Computed values

When TaPd2Cu [I4/mmm] is calculated with PET-OMat-S (machine-learned potential), the isotropic shear modulus μ (Hill approximation) is 76.06 GPa, the Young's modulus E in the Hill approximation is 204.0 GPa, the elastic stiffness coefficient c11 is 257.8 GPa, the elastic stiffness coefficient c12 is 204.6 GPa, the elastic stiffness coefficient c13 is 168.7 GPa and the elastic stiffness coefficient c33 is 326.9 GPa.

We ran PET-MAD-S 1.6 (machine-learned potential) on TaNbC2 (tantalum niobium carbide) [No. 10] (P2/m order) and found that its isotropic shear modulus μ (Hill approximation) is 131.3 GPa, its Young's modulus E in the Hill approximation is 331.7 GPa, its isotropic Poisson ratio (VRH) is 0.263, its longitudinal wave velocity of the polycrystalline aggregate is 6.086 km s⁻¹, its polycrystalline transverse sound velocity is 3.451 km s⁻¹ and its Debye temperature Θ_D from the average sound velocity is 510.4 K.